Calculated properties

r2SCAN+rVV10 run on short-circuited W(110)/Hf0.5Zr0.5O2(001)/W(110) capacitor with a polar Pca2_1 film, 8 cation planes thick, ordered alloy, bcc W strained to fit the film, abrupt single-domain model, polarization counted from cubic fluorite, with Mg in place of all the outermost cations and 1 O removed for each outermost cation at its top interface, polarized away from the top interface (remark: not checked against measurements; the film became distorted at an interface) finished: zero-field P_z of the mid-film structure (cubic fluorite reference) = 49.5 μC/cm², dielectric displacement at the film centre = 47.5 μC/cm², strain normal to the interface at the film's mid-thickness, taking bulk with the same in-plane lattice as zero = 0.0 %, bulk-averaged out-of-plane polar cation–anion offset Δz_bulk = 0.29 Å
r2SCAN+rVV10 run on shorted FeCAP made of (001)-oriented Pca21 Hf0.5Zr0.5O2 and (111)-oriented, titanium-terminated TiN electrodes, 8 cation planes thick, ordered alloy, rock-salt TiN strained to fit the film, single domain, polarization counted from cubic fluorite, with Al in place of all the outermost cations and 1/2 O removed for each outermost cation at its top interface, polarized away from the top interface (remark: not checked against measurements; the film became distorted at an interface) finished: zero-field P_z of the mid-film structure (cubic fluorite reference) = 42.9 μC/cm², dielectric displacement at the film centre = 39.9 μC/cm², strain normal to the interface at the film's mid-thickness, taking bulk with the same in-plane lattice as zero = 0.4 %, bulk-averaged out-of-plane polar cation–anion offset Δz_bulk = 0.29 Å